formula	symmetry	system	method	remark	result
trigonal Ba₃YFe₂O₉	P3̄m1	-	DFT-r2SCAN	-	unit cell dimension a 5.715 Å; c lattice constant 7.051 Å
monoclinic Ba₄PdAu	C2/c	-	r²SCAN+rVV10	-	enthalpy of formation -0.4 eV atom⁻¹
monoclinic LaGa₃Al₄O₁₂	Cm	-	DFT-r2SCAN	-	mean atomic volume 11 A^3/atom
monoclinic LiSc₂RuO₆	P2₁/c	Ca on the Sc site, 1 in 8	HSEsol	not the ground state; doubtful	calculated largest gap near E_F 0.968 eV
double perovskite La₂NiRuO₆	-	-	DFT-HSE06	doubtful	calculated largest gap near E_F 1.776 eV
tetragonal Pd₆InSb	I4/mmm	-	DFT-HSE06	-	density of states N(E) averaged over approximately E_F ± 0.4 eV 0.337 states/eV per atom
Ti2Co3Si	P63/mmc	(10-10) surface, 8.3 Å film	DFT-PBEsol	-	density of states N(E) averaged over approximately E_F ± 0.2 eV 1.159 states/eV per atom
monoclinic SrMg₂Zn₂O₅	C2/m	-	rigid-ion Morse (force field)	-	Hill shear modulus 65.11 GPa; isotropic Young's modulus in the Voigt–Reuss–Hill (VRH) scheme 161.9 GPa; maximum zone-centre vibrational frequency of the computational cell 702.8 cm^-1; ν_H 0.243; polycrystalline longitudinal sound velocity 6.114 km/s; polycrystalline shear wave velocity 3.560 km/s
orthorhombic SmSeO₃Cl(010) surface	Pnma	7.1 Å film	DFT-r2SCAN	-	maximum spin magnetic moment on a single atom 4.864 μB
monoclinic Al₅As₄Sb	Cm	neutral Sb vacancy defect, 50-atom cell	DFT-PBEsol	-	total magnetic moment per cell 0.998 μB; maximum spin magnetic moment on a single atom 0.087 μB
trigonal CdZn₇S₇Se	P3m1	P on the Se site, 1 in 4	SOGGA	doubtful: the moment doesn't fit the electron count, so bands are partly filled on this k-mesh	total magnetic moment per cell 0.556 μB; maximum spin magnetic moment on a single atom 0.131 μB
monoclinic Hg₄ZnSe₂Te₃	Cm	neutral Hg vacancy defect (site 2 of 4), 30-atom cell, from the pure elements	DFT-r2SCAN	-	ΔE_f 1.2 eV